PET-OMAD-S (machine-learned potential) predicts that TaTi2W2Mo (Amm2) has a formation energy of -0.05 eV/atom. HSE06 predicts that trigonal lutetium aluminum tungsten oxide LuAlWO6 (P312, trigonal) has a calculated bandgap energy of 4.49 eV. r²SCAN gives trigonal barium magnesium sulfide BaMg2S3 (P-3m1, trigonal) a mean atomic volume of 22.0 Å³ per atom. rSCAN predicts that triclinic zirconium tungsten oxide ZrW3O8 (P1, triclinic) (remark: doubtful: it includes the strain energy of another functional's geometry) has a formation energy of -2.25 eV/atom. PET-MAD-S 1.6 (machine-learned potential) gives hexagonal KLuPo2 (P63/mmc, hexagonal) (remark: without LO-TO splitting) a highest Γ-point phonon frequency of 147 cm-1. PBEsol gives tetragonal lithium magnesium cadmium arsenide Li2MgCdAs2 (P-4m2, tetragonal) (remark: doubtful) a static relative permittivity of 16.3. MS-PBEl gives β-titanium tribromide (at 1 gigapascals) (remark: doubtful: the k-mesh, or the interpolation on it, may be too coarse) a net spin moment of 0.04 Bohr magnetons per atom. vdW-DF-cx predicts that rhombohedral lanthanum palladium germanide La2Pd3Ge (R-3m, rhombohedral) has a D(E) averaged from about 0.2 eV below to about 0.2 eV above EF of 0.694 states/eV per atom. PBEsol predicts that tetragonal calcium aluminum bismuth oxide Ca2AlBiO6 (I4/m, tetragonal) has a lowest zone-center optical phonon frequency (negative if imaginary) of -156.3 cm-1, an ε∞ (isotropic average) of 4.920 and a long-wavelength index of refraction (isotropic average) of 2.218. HSE06 gives triclinic scandium copper oxide Sc3CuO6 (P-1, triclinic) a calculated Eg (direct) of 2.365 eV. PBEsol predicts that cubic barium titanium niobium oxide Ba2TiNbO6 (Fm-3m, cubic) (at 4 gigapascals) has an electron-phonon coupling constant λ of 0.171 and an electron mean free path (EMFP) at 300 K of 15.92 nm. r²SCAN gives tetragonal intermetallic FePd2Cu (P4/mmm, tetragonal) (uniaxial strain ε = -0.75% along [001]) a mean atomic volume of 13.5 Å³ per atom.